Q: What does r2SCAN give for AuFeSi2 [P4/mmm, no. 123]?
A: The energy of formation is -0.1 eV per atom.

Q: What does r2SCAN+rVV10 give for MgSc2TaS6 [Imma]?
A: The energy of formation is -1.8 eV per atom.

Task: estimate the r2SCAN+U result for V8DyO12 [Imm2, no. 44].
Answer: energy of formation -2.6 eV per atom

Q: What does r2SCAN give for AlSr2SbO5 [Pca2_1, no. 29]?
A: The energy of formation is -2.8 eV per atom.

Task: estimate the r2SCAN result for Ti2Po [P4/nmm, no. 129].
Answer: energy of formation -0.2 eV per atom

Q: What does r2SCAN give for Sn2MgBaSe6 [P2_1/c, no. 14]?
A: The energy of formation is -1.0 eV per atom.

Q: What does r2SCAN+U give for NiCuKF6 [P2/m, no. 10]?
A: The energy of formation is -2.2 eV per atom.

Task: estimate the r2SCAN result for InBaNaTeO6 [P-6c2, no. 188].
Answer: energy of formation -1.9 eV per atom